Q: What does HSE give for Cd2SeS in P-4m2?
A: The calculated electronic band gap is 1.72 eV.

Task: estimate the HSE result for Mg₈Ni₃Mn₂O₁₃ in P1, No. 1 (temperature: 300).
Answer: τ_4ph⁻¹/τ_tot⁻¹ for heat-carrying phonons at T = 300 K (HSE06, Boltzmann equation) 4.0 % and phonon mean free path at 50% cumulative lattice thermal conductivity at 300 K (BTE, HSE06) 76.4 nm

Q: What does r²SCAN+U with independent particles and r²SCAN+U's gap give for WMo₂O₆ in P321, No. 150?
A: The polarization anisotropy of the absorption onset is 0.02 eV, the high-frequency dielectric constant ε_∞ in the independent-particle approximation is 6.77, the linear absorption coefficient at a wavelength of 589 nm is 16.37 per μm and the theoretical maximum solar cell efficiency for a film 30 nm thick is 14.7 %.

Task: estimate the HSE result for WTeSe in P6₃mc, No. 186.
Answer: calculated electronic band gap 1.27 eV